Sb substituting for N (site 2 of 2) in orthorhombic ZnSiN2 in Pna21 (1 in 16) was studied in DFT-PBEsol, where its substitution energy equals 6.7 eV. Within MACE-MPA-0 (machine-learned potential), a substitutional Au impurity at the Pt site in CaLaPt$_{4}$ in #216 (1 in every 16 substituted) is found to have a substitution energy of 0.6 eV. Within DFT-PBEsol, a (11$\bar{2}$0) slab of KRhSe$_{2}$ in #160 (5.7 Å thick layer) is found to have an ionization energy of 3.5 eV. Within DFT-r2SCAN, a substitutional Ga impurity at the Sn site in Co2Si-type Pd$_{2}$Sn (1 in every 8 substituted) is found to have a density of states within about 0.4 eV of the Fermi level of 0.315 states/eV per atom. Within DFT-r2SCAN, a substitutional Cu impurity at the Zn site in Sn$_{2}$Zn in #225 (1 in every 8 substituted) is found to have a lattice constant a of 6.657 Å, a mean distance from the doped site to its 8 nearest neighbours of 2.818 Å and a change in volume per atom of -1.336 %. Within DFT-r2SCAN, a neutral Cd vacancy (site 4 of 5) in Cd5ZnS4Se2 in Cm (24-atom cell, from the pure elements) is found to have a defect formation energy of 4.3 eV. Within DFT-PBEsol, a (110) slab of Ga$_{3}$Ir$_{2}$Pd in #123 (10.3 Å thick layer) is found to have a surface energy of 1.6 J/m2. Within DFT-PBEsol, a (0001) slab of MnPt$_{3}$ in #194 (11.2 Å thick layer) is found to have a work function of 5.4 eV. GeHf$_{3}$Nb$_{3}$Si$_{2}$ in #189 was studied in DFT-r2SCAN, where its volume equals 18 Å³/atom. Within DFT-r2SCAN, a neutral Ti vacancy defect in O$_{4}$TaTi in #14 (relative to the pure elements, supercell of 36 atoms) is found to have a defect formation energy of 3.5 eV. Within r2SCAN+SOC, a (010) slab of Au$_{2}$GaSn$_{2}$ in #36 (6.5 Å thick layer) is found to have a density of states within about 0.2 eV of the Fermi level of 0.258 states/eV per atom. A substitutional Zn impurity at the Be site in Ag$_{2}$BeSe$_{4}$Sn in #121 (1 in every 4 substituted) was studied in DFT-r2SCAN, where its substitution energy equals 0.0 eV.